* Ba4NiO5 (P4/nmm, No. 129): HSE06, on the structure from r2SCAN+U, of the electrons alone, at long wavelengths refractive index 1.965, birefringence 0.001
* CuO8Ta3 (P21/c, No. 14): r2SCANh, of the electrons alone, at long wavelengths refractive index 2.367, birefringence 0.117
* GaNbO12SbScTi2 (Cm, No. 8): r2SCAN, of the electrons alone, at long wavelengths refractive index 2.283, birefringence 0.191
* Gd2O3 (gadolinia) (C2/m, No. 12): HSE06, on the structure from r2SCAN, of the electrons alone, at long wavelengths refractive index 2.022, birefringence 0.053; vs expt.: Gd2O3 (Ia-3): refractive index 1.96 (single crystal, median index)
* BO4V (I-4, No. 82): PBEsol, of the electrons alone, at long wavelengths refractive index 1.880, birefringence 0.002
* Mg3VS4 (Pm-3m): HSE06, on the structure from r2SCAN+rVV10, of the electrons alone, at long wavelengths refractive index 2.331, birefringence 0.000
* BiScS3 (Pnma): r2SCAN, of the electrons alone, at long wavelengths refractive index 3.122, birefringence 0.026
* Gd9NbO28Ti6 (Pm, No. 6): HSE06, on the structure from r2SCAN, of the electrons alone, at long wavelengths refractive index 2.176, birefringence 0.053
* O6RuTiY (P1, No. 1): HSE06, on the structure from r2SCAN, of the electrons alone, at long wavelengths refractive index 2.323, birefringence 0.334
* O11Ti6 (P1, No. 1): HSE06, on the structure from r2SCAN+U, of the electrons alone, at long wavelengths refractive index 2.574, birefringence 0.574
* BCuF5 (P21/c, No. 14): HSE06, on the structure from r2SCAN, of the electrons alone, at long wavelengths refractive index 1.395, birefringence 0.050
* Cu3O19Ta7 (P63/m, No. 176): r2SCANh, of the electrons alone, at long wavelengths refractive index 2.347, birefringence 0.050
* Cs4F2O (Cmmm, No. 65): r2SCAN, of the electrons alone, at long wavelengths refractive index 1.769, birefringence 0.045
* calcite-type aluminum orthoborate: PBE0, of the electrons alone, at long wavelengths refractive index 1.733, birefringence 0.073
* AsEr2O12TlW2 (C2/c, No. 15): PBE0, of the electrons alone, at long wavelengths refractive index 1.667, birefringence 0.011
* CaCd2(O2)3 (Pbca): r2SCAN0, of the electrons alone, at long wavelengths refractive index 1.777, birefringence 0.006
* CsCuSe4TiZn (Pc, No. 7): HSEsol, of the electrons alone, at long wavelengths refractive index 2.133, birefringence 0.450
* F10Mn2O2Rb6Zr (I4/mmm, No. 139): PBEsol+U, of the electrons alone, at long wavelengths refractive index 1.609, birefringence 0.103
* LiVS2 (P63/mmc): PBEsol+U, on the structure from r2SCAN+rVV10, of the electrons alone, at long wavelengths refractive index 4.184, birefringence 1.997
* Nb3O20V5 (P4, No. 75): r2SCAN, of the electrons alone, at long wavelengths refractive index 2.278, birefringence 0.367
* Y2Ti3O9 (Pnma): r2SCAN, of the electrons alone, at long wavelengths refractive index 2.348, birefringence 0.105
* O6TiV2 (Amm2, No. 38): HSEsol, of the electrons alone, at long wavelengths refractive index 2.608, birefringence 0.104
* Ti2RuO6 (P42/mnm): HSE06, on the structure from r2SCAN, of the electrons alone, at long wavelengths refractive index 2.659, birefringence 0.123
* O3TiV (R3c, No. 161): HSE06, on the structure from r2SCAN+U, of the electrons alone, at long wavelengths refractive index 3.076, birefringence 0.063